{"compound": "gas-phase dissociative electron attachment e⁻ + La(iPr-fmd)3 → La(iPr-fmd)2 + iPr-fmd⁻", "system": "iPr-fmd: N,N'-diisopropylformamidinato", "method": "B2GP-PLYP-D3(BJ)//ωB97X-D3(BJ)", "remark": "not checked against measurements", "0 K thermochemical limit for the reaction [eV]": 3.19}
{"compound": "the gas-phase dissociative ionization e⁻ + La(NH2)(OEt)2 → La(OEt)2 + NH2⁺ + 2 e⁻", "method": "ωB97M-V//ωB97X-D3(BJ)", "remark": "not checked against measurements", "0 K thermochemical limit for the reaction [eV]": 15.05}
{"compound": "the gas-phase dissociative ionization e⁻ + GaH2(hmds) → GaH2 + hmds⁺ (rearranged) + 2 e⁻", "system": "hmds: bis(trimethylsilyl)amido", "method": "r2SCAN-D4//ωB97X-D3(BJ)", "remark": "not checked against measurements", "0 K thermochemical limit for the reaction [eV]": 9.64}
{"compound": "the gas-phase ion-pair formation e⁻ + BMe2(NC4H8) → BMe2⁻ + NC4H8⁺ (rearranged) + e⁻", "system": "ligand: pyrrolidino", "method": "CCSD(T)//ωB97X-D3(BJ)", "remark": "not checked against measurements", "0 K thermochemical limit for the reaction [eV]": 10.42}
{"compound": "gas-phase reaction TiCl4(pyridine) + e⁻ → TiCl4⁻ + pyridine⁺ + e⁻", "system": "py: pyridine", "method": "PBE0-D3(BJ)//ωB97X-D3(BJ)", "remark": "not checked against measurements", "0 K thermochemical limit for the reaction [eV]": 6.78}
{"compound": "the gas-phase dissociative ionization e⁻ + LaH(tBu)2 → LaH(tBu)⁺ (rearranged) + tBu + 2 e⁻", "method": "PBE0-D3(BJ)//ωB97X-D3(BJ)", "remark": "not checked against measurements", "0 K thermochemical limit for the reaction [eV]": 7.12}
{"compound": "gas-phase ion-pair formation e⁻ + PdH(hfac) → Pd(hfac)⁺ + H⁻ + e⁻", "system": "hfac: hexafluoroacetylacetonato", "method": "ωB97M-V//ωB97X-D3(BJ)", "remark": "not checked against measurements", "0 K thermochemical limit for the reaction [eV]": 10.20}
{"compound": "the gas-phase dissociative ionization e⁻ + MoCl4(thf)2 → MoCl4(thf)⁺ + THF + 2 e⁻", "system": "thf: tetrahydrofuran", "method": "ωB97M-V//ωB97X-D3(BJ)", "remark": "not checked against measurements; far from the other functionals", "0 K thermochemical limit for the reaction [eV]": 9.00}
{"compound": "the gas-phase ion-pair formation e⁻ + Nb(SiMe3)F4 → NbF4⁻ + SiMe3⁺ + e⁻", "method": "B2GP-PLYP-D3(BJ)//ωB97X-D3(BJ)", "remark": "not checked against measurements", "0 K thermochemical limit for the reaction [eV]": 6.69}
{"compound": "the gas-phase ion-pair formation e⁻ + Fe(allyl)2 → Fe(allyl)⁺ + allyl⁻ + e⁻", "method": "CCSD(T)//ωB97X-D3(BJ)", "remark": "not checked against measurements; some of this molecule's thresholds have a large triples correction; a ground state's spin is unsure", "0 K thermochemical limit for the reaction [eV]": 9.61}
{"compound": "gas-phase dissociative ionization e⁻ + Y(OH)(OEt)2 → Y(OH)(OEt)⁺ + OEt + 2 e⁻", "method": "r2SCAN-D4//ωB97X-D3(BJ)", "remark": "not checked against measurements; a structure keeps a stray imaginary mode", "0 K thermochemical limit for the reaction [eV]": 9.94}
{"compound": "gas-phase dissociative ionization e⁻ + AuCl(PMe3) → AuCl + PMe3⁺ + 2 e⁻", "method": "CCSD(T)//ωB97X-D3(BJ)", "remark": "not checked against measurements", "0 K thermochemical limit for the reaction [eV]": 10.98}
{"compound": "the gas-phase ion-pair formation e⁻ + InCl2(hfac) → InCl(hfac)⁺ + Cl⁻ + e⁻", "system": "hfac: hexafluoroacetylacetonato", "method": "r2SCAN-D4//ωB97X-D3(BJ)", "remark": "not checked against measurements", "0 K thermochemical limit for the reaction [eV]": 8.01}
{"compound": "gas-phase dissociative ionization e⁻ + WCl4(OiPr)2 → WCl3(OiPr)2⁺ + Cl + 2 e⁻", "method": "ωB97M-V//ωB97X-D3(BJ)", "remark": "not checked against measurements", "0 K thermochemical limit for the reaction [eV]": 9.76}
{"compound": "electron-impact appearance of THF⁺ from gaseous Pt(CO)2(thf), with neutral Pt(CO)2 and 2 e⁻ as co-products", "system": "thf: tetrahydrofuran", "method": "r2SCAN-D4//ωB97X-D3(BJ)", "remark": "not checked against measurements", "0 K thermochemical limit for the reaction [eV]": 9.36}
{"compound": "gas-phase dissociative electron attachment e⁻ + W(CO)5(SMe2) → W(CO)4(SMe2)⁻ + CO", "method": "r2SCAN-D4//ωB97X-D3(BJ)", "remark": "not checked against measurements", "0 K thermochemical limit for the reaction [eV]": 0.33}
{"compound": "the gas-phase dissociative electron attachment e⁻ + Co(vtms)(CO)(NO) → Co(vtms)(CO)⁻ + NO", "system": "vtms: vinyltrimethylsilane", "method": "r2SCAN-D4//ωB97X-D3(BJ)", "remark": "not checked against measurements; a ground state's spin is unsure", "0 K thermochemical limit for the reaction [eV]": 1.55}
{"compound": "gas-phase dissociative attachment (e + Mn(O2CH)2 → O2CH + Mn(O2CH)⁻)", "method": "CCSD(T)//ωB97X-D3(BJ)", "remark": "not checked against measurements", "0 K thermochemical limit for the reaction [eV]": 4.22}
{"compound": "gas-phase dissociative ionization e⁻ + MnCp(CO)(OH2) → MnCp(CO) + H2O⁺ + 2 e⁻", "method": "ωB97M-V//ωB97X-D3(BJ)", "remark": "not checked against measurements; a ground state's spin is unsure", "0 K thermochemical limit for the reaction [eV]": 12.78}
{"compound": "gas-phase dissociative ionization e⁻ + Hf(allyl)(NMe2)3 → Hf(NMe2)3⁺ + allyl + 2 e⁻", "method": "B2GP-PLYP-D3(BJ)//ωB97X-D3(BJ)", "remark": "not checked against measurements", "0 K thermochemical limit for the reaction [eV]": 8.23}
{"compound": "gas-phase dissociative ionization e⁻ + HfCp(NMe2)2 → HfCp(NMe2) + NMe2⁺ (rearranged) + 2 e⁻", "method": "PBE0-D3(BJ)//ωB97X-D3(BJ)", "remark": "not checked against measurements", "0 K thermochemical limit for the reaction [eV]": 9.78}
{"compound": "the gas-phase ion-pair formation e⁻ + AlMe3(thf) → AlMe3⁻ + THF⁺ + e⁻", "system": "thf: tetrahydrofuran", "method": "CCSD(T)//ωB97X-D3(BJ)", "remark": "not checked against measurements", "0 K thermochemical limit for the reaction [eV]": 10.45}
{"compound": "gas-phase dissociative electron attachment e⁻ + NbF5(NCMe) → NbF5⁻ + MeCN", "system": "NCMe: acetonitrile", "method": "PBE0-D3(BJ)//ωB97X-D3(BJ)", "remark": "not checked against measurements", "0 K thermochemical limit for the reaction [eV]": -0.98}
{"compound": "gas-phase dissociative ionization e⁻ + GeH2(NMe2)2 → GeH2(NMe2) + NMe2⁺ (rearranged) + 2 e⁻", "method": "PBE0-D3(BJ)//ωB97X-D3(BJ)", "remark": "not checked against measurements", "0 K thermochemical limit for the reaction [eV]": 8.71}
{"compound": "gas-phase dissociative electron attachment e⁻ + TeMe(OtBu) → TeMe⁻ + OtBu", "method": "B2GP-PLYP-D3(BJ)//ωB97X-D3(BJ)", "remark": "not checked against measurements", "0 K thermochemical limit for the reaction [eV]": 0.65}
{"compound": "gas-phase ion-pair formation e⁻ + TiCl3(hfac) → TiCl3⁺ + hfac⁻ + e⁻", "system": "hfac: hexafluoroacetylacetonato", "method": "PBE0-D3(BJ)//ωB97X-D3(BJ)", "remark": "not checked against measurements", "0 K thermochemical limit for the reaction [eV]": 8.68}
{"compound": "gas-phase dissociative ionization e⁻ + Hf(NMe2)3(NSi2H6) → Hf(NMe2)2(NSi2H6) + NMe2⁺ (rearranged) + 2 e⁻", "method": "ωB97M-V//ωB97X-D3(BJ)", "remark": "not checked against measurements", "0 K thermochemical limit for the reaction [eV]": 9.94}
{"compound": "gas-phase dissociative ionization e⁻ + GaH(NMe2) → GaH + NMe2⁺ (rearranged) + 2 e⁻", "method": "r2SCAN-D4//ωB97X-D3(BJ)", "remark": "not checked against measurements", "0 K thermochemical limit for the reaction [eV]": 7.69}
{"compound": "gas-phase dissociative electron attachment e⁻ + P(NHMe)3 → P(NHMe)2⁻ + NHMe", "method": "r2SCAN-D4//ωB97X-D3(BJ)", "remark": "not checked against measurements", "0 K thermochemical limit for the reaction [eV]": 2.55}
{"compound": "electron-impact ionization of V(iPr)Cl3 in the gas phase with cleavage to iPr⁺ + neutral VCl3, leaving 2 free electrons", "method": "CCSD(T)//ωB97X-D3(BJ)", "remark": "not checked against measurements; some of this molecule's thresholds have a large triples correction", "0 K thermochemical limit for the reaction [eV]": 9.32}
{"compound": "gas-phase ion-pair formation e⁻ + TiPh(OMe)3 → Ti(OMe)3⁺ + Ph⁻ + e⁻", "method": "ωB97M-V//ωB97X-D3(BJ)", "remark": "not checked against measurements", "0 K thermochemical limit for the reaction [eV]": 8.42}
{"compound": "gas-phase dissociative electron attachment e⁻ + AcOnBu → CH3CH2CH2CH2O⁻ + CH3CO", "system": "parent molecule: butyl acetate", "method": "CCSD(T)//ωB97X-D3(BJ)", "remark": "not checked against measurements", "0 K thermochemical limit for the reaction [eV]": 2.51}